At the optB88-vdW level, CsAuBr2 (space group P4/nmm) shows an electron effective mass m* of 0.20 m_e.
At the r²SCAN level, K2InBr4Cl (space group I4mm) shows an electron effective mass m* of 0.52 m_e.
According to vdW-DF2, C$_{8}$H$_{2}$I$_{4}$O$_{4}$ (space group C2/m, #12) (remark: doubtful) has an electron effective mass m* of 1.01 m_e.
According to GGA-PBEsol, Cu$_{4}$ZnCdSi$_{2}$S$_{4}$Se$_{4}$ (space group P1, #1) (+1% [010] uniaxial strain) has an electron effective mass m* of 0.13 m_e.
At the LDA level, TlLiHgTe$_{2}$ (space group I-4m2, #119) shows an electron effective mass m* of 0.42 m_e.
According to GLLB-SC, C$_{6}$H$_{2}$F$_{4}$O$_{2}$ (space group P2$_{1}$/c, #14) has an electron effective mass m* of 0.75 m_e.
According to GGA-PBEsol, CsZnP (space group P-6m2) has an electron effective mass m* of 0.17 m_e.
According to GGA-PBEsol, SrY2Cl8 (space group P4/mmm) has an electron effective mass m* of 0.96 m_e.
At the GGA-PBEsol level, K3BiAs6Se12 (space group P-3) (+2% uniaxial strain along [1-100], other dimensions held) shows an electron effective mass m* of 0.29 m_e.
At the SCAN level, NaAuCl4 (space group C2/c) shows an electron effective mass m* of 1.40 m_e.
At the GGA-PBEsol level, Ba$_{3}$In$_{4}$O$_{9}$ (space group R32, #155) shows an electron effective mass m* of 0.27 m_e.
According to r²SCAN+D3(BJ), HIrS$_{2}$ (space group Pmn2$_{1}$, #31) (remark: doubtful) has an electron effective mass m* of 0.24 m_e.
According to GGA-PBEsol, SbVO$_{4}$ (space group I4$_{1}$/a, #88) has an electron effective mass m* of 0.83 m_e.
At the rVV10 level, Sn$_{2}$PtS$_{6}$ (space group C2/m, #12) (pressure: 6 GPa) shows an electron effective mass m* of 0.42 m_e.
At the r²SCAN level, ZrSn3S7Se (space group R3m) shows an electron effective mass m* of 0.43 m_e.
According to GGA-PBEsol, wurtz-stannite MgCu$_{2}$SiSe$_{4}$ (-1% [010] uniaxial strain) has an electron effective mass m* of 0.12 m_e.
At the rVV10 level, C$_{6}$H$_{3}$F$_{3}$ (space group C2/c, #15) (pressure: 3 GPa) shows an electron effective mass m* of 2.66 m_e.
According to rVV10, Si$_{4}$H$_{8}$N$_{2}$S$_{2}$ (space group C2/c, #15) has an electron effective mass m* of 1.08 m_e.
At the GGA-PBEsol level, Y6WS12 (space group R-3) shows an electron effective mass m* of 0.69 m_e.
At the r²SCAN level, Li$_{2}$SnGeS$_{4}$ (space group Cm, #8) (-1.5% (100) biaxial strain) (remark: doubtful) shows an electron effective mass m* of 0.53 m_e.
At the GGA-PBEsol level, Ba$_{2}$AlSbO$_{6}$ (space group Fm-3m, #225) shows an electron effective mass m* of 0.24 m_e.
According to LMBJ, Pb$_{2}$ScNbO$_{6}$ (PSN) (space group C2/m, #12) has an electron effective mass m* of 0.98 m_e.
At the GGA-PBEsol level, YCuGeS$_{3}$ (space group P2$_{1}$/m, #11) shows an electron effective mass m* of 0.80 m_e.
At the LDA level, a two-dimensional structure of Sn$_{2}$SeTe (isotropic in-plane strain of +1%) shows an electron effective mass m* of 0.17 m_e.